Task: estimate the r²SCAN result for P at a vacancy trap on the Pt sublattice of Al2Pt (space group Fm-3m) (P adjacent to 8 Al).
Answer: vibrational energy ħω of P in the fixed host (lowest of three modes) 28 meV, vibrational energy ħω of P in the fixed host (middle of three modes) 28 meV and vibrational energy ħω of P in the fixed host (highest of three modes) 28 meV

Task: estimate the r²SCAN result for P at a vacancy trap on the C sublattice of CTi (space group Fm-3m) (P adjacent to 6 Ti).
Answer: vibrational energy ħω of P in the fixed host (lowest of three modes) 56 meV, vibrational energy ħω of P in the fixed host (middle of three modes) 56 meV and vibrational energy ħω of P in the fixed host (highest of three modes) 56 meV

Task: estimate the r²SCAN result for P at a vacancy trap on the Si sublattice of Si2Ti (space group Cmcm) (lowest in energy of the symmetry-distinct Si sites, P coordination: 2 Si + 6 Ti).
Answer: vibrational energy ħω of P in the fixed host (lowest of three modes) 33 meV, vibrational energy ħω of P in the fixed host (middle of three modes) 36 meV and vibrational energy ħω of P in the fixed host (highest of three modes) 42 meV